Within GGA-PBEsol, K₂Ca₂BiAs (space group P4mm) is found to have a maximum phonon frequency at Γ (simulation cell) of 235.7 1/cm and a KCaAs–KCaBi mixing energy (P4/nmm endmembers as reference) of 12.69 meV/atom.

Within r²SCAN, Sc₄AlIn₃O₁₂ (space group P-1) is found to have a maximum phonon frequency at Γ (simulation cell) of 677.2 1/cm.

Within GGA-PBEsol, RbBrF (space group I4/mmm) is found to have a maximum phonon frequency at Γ (simulation cell) of 296.8 1/cm.

Within SevenNet-l3i5 (machine-learned potential), HfNi₂Ga (space group Immm) is found to have a maximum phonon frequency at Γ (simulation cell) of 169.1 1/cm.

Within optPBE-vdW, tetragonal BaPbO₃ (space group I4/mcm) is found to have a maximum phonon frequency at Γ (simulation cell) of 556.1 1/cm.

Ba₃Pb₃Sr₂Ta₄O₁₈ (space group P-6) was studied in HSE, where its maximum phonon frequency at Γ (simulation cell) equals 825.9 1/cm and its Ba₃SrTa₂O₉–Pb₃SrTa₂O₉ mixing energy (P63/m endmembers as reference) equals 4.818 meV/atom.

Within r²SCAN, Ga₂AsBi (space group I-42d) is found to have a maximum phonon frequency at Γ (simulation cell) of 246.3 1/cm.

Within HSE, Rb₃Na₂I₅ (space group Immm) is found to have a maximum phonon frequency at Γ (simulation cell) of 163.2 1/cm.

Within r²SCAN, ScInGa₂N₄ (space group Cm) is found to have a maximum phonon frequency at Γ (simulation cell) of 662.2 1/cm.

Sn₆SiS₆O₂ (space group Imm2) was studied in r2SCAN+rVV10, where its maximum phonon frequency at Γ (simulation cell) equals 877.0 1/cm.

Within rVV10, Hg₄Br₃Cl₃I₂ (space group Fmm2) is found to have a maximum phonon frequency at Γ (simulation cell) of 213.9 1/cm.

AlInSe₄ (space group C2/m) was studied in PET-OMat-S+D3(BJ) (machine-learned potential), where its maximum phonon frequency at Γ (simulation cell) equals 328.9 1/cm.

Al₂Te₅ (space group I4/m) was studied in r2SCAN+D4, where its maximum phonon frequency at Γ (simulation cell) equals 350.0 1/cm.

In₂Ge₂O₇ (space group P2₁/c) was studied in HSE, where its maximum phonon frequency at Γ (simulation cell) equals 1072 1/cm.

TeSe3O8 (space group Pm) was studied in SevenNet-0+D3(BJ) (machine-learned potential), where its maximum phonon frequency at Γ (simulation cell) equals 864.8 1/cm.

Mg₃BeC₈ (space group Immm) was studied in rVV10, where its maximum phonon frequency at Γ (simulation cell) equals 2083 1/cm.

Within DFT-LDA, Sb2SSe2 (space group C2/m) is found to have a maximum phonon frequency at Γ (simulation cell) of 219.3 1/cm.

Sn₃Si₅GeC₃ (space group Cm) was studied in r²SCAN, where its maximum phonon frequency at Γ (simulation cell) equals 715.9 1/cm and its SnGe₂C–SnSi₂C mixing energy (R3m endmembers as reference) equals 18.78 meV/atom.

Within GGA-PBEsol, NaIrSeS (space group Cm) is found to have a maximum phonon frequency at Γ (simulation cell) of 321.6 1/cm and a NaIrS₂–NaIrSe₂ mixing energy (R-3m endmembers as reference) of 9.476 meV/atom.

RaBa2Se3 (space group P-3m1) was studied in r²SCAN, where its maximum phonon frequency at Γ (simulation cell) equals 153.6 1/cm.

Hg2I4BrCl (space group P1) was studied in r2SCAN+D3(BJ), where its maximum phonon frequency at Γ (simulation cell) equals 305.3 1/cm and its HgI₂Cl–HgI₂Br mixing energy (P1 endmembers as reference) equals 1.340 meV/atom.

Within r²SCAN, CdInPSe (space group R3m) is found to have a maximum phonon frequency at Γ (simulation cell) of 336.1 1/cm.

Within GGA-PBEsol, calcite-type SrCO₃ (space group R-3c) is found to have a maximum phonon frequency at Γ (simulation cell) of 1426 1/cm.

Within r²SCAN, CsK₃GaI₅ (space group P1) is found to have a maximum phonon frequency at Γ (simulation cell) of 117.2 1/cm and a K₄GaI₅–Cs₄GaI₅ mixing energy (I4 endmembers as reference) of 11.88 meV/atom.

Ba₂HfZrSi₂O₁₀ (space group P-1) was studied in MACE-MPA-0 (machine-learned potential), where its maximum phonon frequency at Γ (simulation cell) equals 895.0 1/cm.

Ge₃Ga₃Sb₃SeS₂ (space group P31m) was studied in r2SCAN+D3(BJ)-ATM, where its maximum phonon frequency at Γ (simulation cell) equals 301.3 1/cm and its GeGaSbSe–GeGaSbS mixing energy (P3m1 endmembers as reference) equals -1.473 meV/atom.

Within PET-OMat-S+D3(BJ) (machine-learned potential), Sr₂TeBrCl (space group P3m1) is found to have a maximum phonon frequency at Γ (simulation cell) of 176.3 1/cm and a Sr₂TeBr₂–Sr₂TeCl₂ mixing energy (P-3m1 endmembers as reference) of 5.146 meV/atom.

AlS (space group C2/m) was studied in PET-MAD-S 1.6+D3(BJ) (machine-learned potential), where its maximum phonon frequency at Γ (simulation cell) equals 472.1 1/cm.

Within r2SCAN+D3(BJ), Hf2SnS4Se2 (space group Cm) is found to have a maximum phonon frequency at Γ (simulation cell) of 322.1 1/cm and a Sn₃S₄Se₂–Hf₃S₄Se₂ mixing energy (Cm endmembers as reference) of 44.32 meV/atom.

CaFeCoSi₂ (space group I-4m2) was studied in PET-OMat-S (machine-learned potential), where its maximum phonon frequency at Γ (simulation cell) equals 406.9 1/cm and its CaFe₂Si₂–CaCo₂Si₂ mixing energy (I4/mmm endmembers as reference) equals -11.68 meV/atom.

Within HSE, Sr₃Sc₄O₉ (space group R-3m) is found to have a maximum phonon frequency at Γ (simulation cell) of 781.1 1/cm.

Within EAM (force field), CuAl (space group Pmma) (remark: doubtful: it relaxed to a cell whose proportions differ from the given one's by over 8%) is found to have a maximum phonon frequency at Γ (simulation cell) of 291.2 1/cm.